DFT results

With transition-state theory on rev-vdW-DF2//r2SCAN+rVV10, we obtain for the reaction Mo(CO)6 → MoC6O6(NH2)* (in which the surface's Si-N bond parts, with what it took from the surface in brackets) at a full inhibitor layer of butanal (bound by butanal → C4H8O*; 0.9 per nm²) on amorphous Si3N4 with 4.3 NH2 and 4.3 NH per nm² (1.16 nm² cell, gas at 10 Pa) (remark: not checked against measurements; from a constrained structure, not a true saddle; its edge-sharing tetrahedra may be unusually reactive; one patch of a glass that a learned potential made; the slab has a lower form; with estimated vibrations) a log k (base 10, k in s⁻¹) for the surface reaction from the adsorbed state at 250 °C of -0.7.
With optB88-vdW//r2SCAN+rVV10, we obtain for the reaction O-H* + SiMe3(OMe) → O-SiMe3* + MeOH (SiMe3(OMe) = methoxytrimethylsilane) on amorphous Al2O3 with 7.2×10¹⁴ OH/cm² (supercell area of 1.11 nm²) (remark: r2SCAN+rVV10 missed its lab check on barriers; crowded by its periodic images; one patch of a glass that a learned potential made; the slab has a lower form) an activation energy from the adsorbed state of 1.34 eV and a transition-state level, with the zero of energy at the separated reactants of 0.08 eV.
With scalar-relativistic r2SCAN, we obtain for the Ne–V pair (neutral atoms, isolated) (lowest-energy electronic state found) an energy of the next electron configuration found above the lowest at 0.125 Å separation of 0.66 eV, an energy of the next electron configuration found above the lowest at 0.15 Å separation of 0.35 eV, an energy of the next electron configuration found above the lowest at 0.2 Å separation of 0.33 eV, an energy of the next electron configuration found above the lowest at 0.25 Å separation of 0.15 eV, an energy of the next electron configuration found above the lowest at 0.3 Å separation of 0.62 eV and an energy of the next electron configuration found above the lowest at 0.35 Å separation of 0.99 eV.
Calculations on SH on P's site in free-standing monolayer phosphorene with rev-vdW-DF2 yield a stable charge state at midgap Fermi level of 0.00 e.
With DLPNO-CCSD(T)/CBS//B3LYP-D4 plus ωB97M-V/SMD solvation, we obtain for Si-C bond breaking by aqueous F⁻/NH4⁺ etchant in the SiF3-CH3 cluster model of low-k carbon-doped oxide (microsolvated by 3 additional H2O, c(preassociated etchant) = 1 mol/L, associative path) (remark: this method missed its lab check; the change with temperature is unreliable) a log10 of the reaction rate per bond in 1/s from the Eyring equation at 80 °C with the preassociated etchant complex at 1 M of -8.5.
Calculations on the gas-phase ligand exchange Pt(MeCp)(CH3)3 + BCl3 → Pt(MeCp)(CH3)2Cl + BCl2CH3 with transition-state theory with Eckart tunneling on PW6B95-D3(BJ)//ωB97X-D3(BJ) (remark: not checked against measurements; part of the path wasn't followed, so the barrier may be higher) yield a log10 of the high-pressure-limit rate constant (cm³ molecule⁻¹ s⁻¹) at 100 °C of -25.9, a log10 of the high-pressure-limit rate constant (cm³ molecule⁻¹ s⁻¹) at 200 °C of -23.8, a log10 of the high-pressure-limit rate constant (cm³ molecule⁻¹ s⁻¹) at 300 °C of -22.5 and a log10 of the high-pressure-limit rate constant (cm³ molecule⁻¹ s⁻¹) at 400 °C of -21.5.
With r2SCAN with semicore states, we obtain for an O atom (bonded to 2 In and 2 Zn at 1.94 to 2.15 Å) in amorphous InGaZnO_x (In/Ga/Zn molar ratio 2/2/1) (melt-quench model no. 8, without defects) (remark: such values missed their lab check; a learned potential made the glass) an oxygen-17 quadrupolar coupling C_Q of -2.67 MHz.
With r2SCAN+rVV10, we obtain for single Cu atom on Se-deficient freestanding monolayer 1T-HfSe2, one Se atom removed from the top surface (adatom binding site reached from the lower side) (remark: this method missed its lab check) an atom height above the monolayer mid-plane of -0.97 Å.
Calculations on the SnS-type phase of monolayer SnS (in a form with the cell's two metals shifted opposite ways, on the polar form's lattice) with r2SCAN+rVV10 (remark: not checked against measurements) yield an energy measured from that of the polar phase of 73.58 meV per 4-atom cell.
With r²SCAN, we obtain for Ta diffusing by the vacancy mechanism in moly disilicide [I4/mmm, no. 139] (occupying the Mo lattice site, associated with a missing Mo atom) (remark: this method missed its lab check; may not be converged with the cell's size; a structure wasn't relaxed in its final electronic state; an upper bound) an activation energy of diffusion at a fixed vacancy concentration of 6.37 eV.
With r2SCAN+rVV10, we obtain for the reaction Be (adatom) + Ga (top layer) → Be (top layer) + Ga (adatom) (an adatom's exchange into the top layer) on clean GaAs(110) (1.35 nm² cell) (remark: not checked against measurements) a reaction energy, E(products) − E(reactants) of -0.71 eV.
Calculations on IrCp adsorbed on Si-terminated IrSi(011) (axes b < a < c) with optB88-vdW//rev-vdW-DF2 (remark: the same calculation in rev-vdW-DF2 missed its lab check) yield a reaction energy of formation from solid iridium, gaseous CH4 and gaseous H2 of 4.86 eV.